Simulation summary

aqueous oxidation of the Si-H bond of Si(OSiH₃)₂(SiH₃)-H (a cluster model of silicon's native oxide) by H₂SO₅, nonconcerted oxidation, 3 additional explicit H₂O, 1 M preformed etchant complex by ωB97M-V/C-PCM//B3LYP-D4 (remark: this method missed its lab check; a structure keeps a stray imaginary mode) => free energy ΔG of the reaction intermediate referenced to infinitely separated reactants (adduct, 25 °C) 67.2 kJ mol⁻¹
Ga(OH)₂(H₂O)–SbH₂ + H₃O⁺(aq) (Ga–Sb acid hydrolysis, GaSb cluster model), hydrolytic pathway, 1 M etchant, 3 added explicit waters by ωB97M-V/SMD//B3LYP-D4 (remark: this method missed its lab check; includes the metal's uptake of water; the metal may hold too few waters) => relative Gibbs free energy of the intermediate at 25 °C (bond not yet cleaved, nothing new on the metal centre apart from water, separated reactants = 0) 25.7 kJ mol⁻¹, G(product complex) − G(separated reactants) at 25 °C 6.9 kJ mol⁻¹
aqueous oxidation of the Si-Si bond of SiH2(NH2)-SiH3 (a cluster model of silicon-rich nitride) by peracetic acid, stepwise oxidation mechanism, 3 additional explicit waters, etchant concentration 1 mol/L by ωB97M-V/SMD//B3LYP-D4 (remark: this method missed its lab check) => free energy ΔG of the reaction intermediate referenced to infinitely separated reactants (adduct, 25 °C) -19.1 kJ mol⁻¹, Gibbs energy of the second transition state relative to the separated reactants, 2 Si-O bonds form, Si-Si breaks and O-O breaks, 25 °C 25.9 kJ mol⁻¹, G(product complex) − G(separated reactants) at 25 °C -559.2 kJ mol⁻¹
the aqueous cleavage of the Zr-N bond of Zr(OH)3-NHZr(OH)3 (a cluster model of the oxidised surface of a nitride of Zr) by HF, 3 further explicit waters, etchant at 1 mol/L, a path on which the metal first binds the new group by ωB97M-V/C-PCM//B3LYP-D4 (remark: this method missed its lab check; includes the metal's uptake of water; the metal may hold too few waters; forms with a further bridge, which can be much lower, were left out) => ΔG(INT) relative to isolated reactants (bond unbroken, new metal-bound group other than H₂O, T = 25 °C) -257.8 kJ mol⁻¹, G(TS2) − G(separated reactants) for the Zr–N bond-breaking step at 25 °C -187.2 kJ mol⁻¹
aqueous cleavage of the Ge-O bond of GeH(GeH3)2-OH (a cluster model of germanium) by F⁻, 3 additional explicit H₂O, etchant at 1 mol L⁻¹, associative reaction path by LC-ωPBE-D3(BJ)/SMD//B3LYP-D4 (remark: this method missed its lab check) => free energy ΔG of the reaction intermediate referenced to infinitely separated reactants (adduct, 25 °C) 54.0 kJ mol⁻¹, Gibbs free energy of TS2 (Ge–O bond cleavage with 2 H transfers) relative to the separated reactants at 25 °C 90.4 kJ mol⁻¹, G(product complex) − G(separated reactants) at 25 °C 82.2 kJ mol⁻¹